DFT (r2SCAN) gives orthorhombic Nb5O12F (Pmma) an average electron effective mass of 0.70 m0.